We ran DFT (PBE) on As2Ga2In3N3 in Imm2 and found that its density is 6.026 g/cm³, its mean distance to the nearest neighbour is 2.249 Å, its lattice constant a is 3.653 Å, its lattice constant b is 3.809 Å, its lattice constant c is 26.77 Å and its mean distance from the N site to its 4 nearest neighbours is 2.151 Å.

We ran DFT (PBE) on In2BNAs2 in P3m1 and found that its density is 5.703 g/cm³, its mean distance to the nearest neighbour is 2.119 Å, its lattice constant a is 3.758 Å, its lattice constant c is 9.625 Å and its mean distance from the B site to its first shell of neighbours is 1.502 Å.

We ran DFT (PBEsol) on B1 CSi and found that its density is 4.066 g/cm³, its mean distance to the nearest neighbour is 2.016 Å, its lattice constant a is 4.031 Å and its shortest distance from Si to another atom is 2.016 Å. When CSi (phase not stated) is measured, the density is 3.16 g/cm³ (ceramic, 293 K, sintered).

When Se3SnTl2 in P-1 is calculated with DFT (PBEsol), the density is 7.208 g/cm³, the mean distance to the nearest neighbour is 2.734 Å, the lattice constant a is 6.475 Å, the lattice constant b is 7.182 Å, the lattice constant c is 7.960 Å and the mean distance from the Tl site to its first shell of neighbours is 3.509 Å. Measurements on Se3SnTl2 (orthorhombic, Pnma) find a density of 7.1 g/cm³ (directly measured).

When BiGeS4Sb in R3m is calculated with rVV10, the density is 5.078 g/cm³, the mean distance to the nearest neighbour is 2.721 Å, the lattice constant a is 3.972 Å, the lattice constant c is 38.16 Å and the mean distance from the S site to its first shell of neighbours is 2.866 Å.

We ran DFT (PBE) on MnMo3N4 in P2/m and found that its density is 8.578 g/cm³, its mean distance to the nearest neighbour is 2.116 Å, its lattice constant a is 4.893 Å, its lattice constant b is 2.838 Å, its lattice constant c is 5.561 Å and its β of the conventional cell is 90.04 °.

When ZrC2O6 in C222 is calculated with DFT (PBE), the density is 3.078 g/cm³, the mean distance to the nearest neighbour is 1.446 Å, the lattice constant a is 4.274 Å, the lattice constant b is 9.520 Å, the lattice constant c is 5.602 Å and the mean distance from the C site to its 4 nearest neighbours is 1.401 Å.

We ran r2SCAN meta-GGA on Ca2Pb in Fm-3m and found that its density is 4.353 g/cm³, its mean distance to the nearest neighbour is 3.290 Å, its lattice constant a is 7.597 Å and its mean distance from the Ca site to its 4 nearest neighbours is 3.290 Å.